Simulation summary

Pd₄NiAuSn₂ in Pmmm
functional: r2SCAN
mass per unit volume: 12.02 g cm⁻³
mean distance to the closest neighbouring atom: 2.785 Å
length of lattice vector a: 3.924 Å
lattice parameter b: 4.015 Å
c-axis length: 8.057 Å
average Au-site bond length (12 nearest neighbors): 2.819 Å

In₄GaAlSb₆ in Cm
functional: r2SCAN
mass per unit volume: 5.373 g cm⁻³
mean distance to the closest neighbouring atom: 2.759 Å
length of lattice vector a: 19.80 Å
lattice parameter b: 4.541 Å
c-axis length: 9.083 Å
β (conventional cell): 103.3 °

NbAsO₅ (niobium oxide arsenate) in P4/nmm
functional: r2SCAN
mass per unit volume: 4.509 g cm⁻³
mean distance to the closest neighbouring atom: 1.708 Å
length of lattice vector a: 6.698 Å
c-axis length: 4.068 Å
average As-site bond length (4 nearest neighbors): 1.680 Å

ZrSn₃Te₈ in Cm
functional: r2SCAN+D3(BJ)
mass per unit volume: 6.284 g cm⁻³
mean distance to the closest neighbouring atom: 2.930 Å
length of lattice vector a: 27.38 Å
lattice parameter b: 4.052 Å
c-axis length: 7.225 Å
β (conventional cell): 104.5 °

Zr₄Ti₂VBi in Amm2
functional: r2SCAN
mass per unit volume: 7.272 g cm⁻³
mean distance to the closest neighbouring atom: 2.930 Å
length of lattice vector a: 3.875 Å
lattice parameter b: 9.119 Å
c-axis length: 9.312 Å
average V-site bond length (14 nearest neighbors): 3.163 Å

BeCu₂GeS₄ in Fmm2
functional: HSE06
mass per unit volume: 4.043 g cm⁻³
mean distance to the closest neighbouring atom: 2.190 Å

VGe₂ (vanadium digermanide) in I4/mmm
functional: r2SCAN
mass per unit volume: 7.502 g cm⁻³
mean distance to the closest neighbouring atom: 2.638 Å
length of lattice vector a: 3.259 Å
c-axis length: 8.180 Å
average V-site bond length (10 nearest neighbors): 2.677 Å

B20 PtAl, +1% uniaxial strain along [110]
functional: r2SCAN
mass per unit volume: 12.66 g cm⁻³
mean distance to the closest neighbouring atom: 2.598 Å
distance from platinum to the closest atom in its first coordination shell: 2.595 Å
distance from Pt to its farthest first-shell neighbor: 2.639 Å
average transverse strain: -0.316 %
lab value: unstrained PtAl (P213): density = 12.8 g/cm³ (X-ray)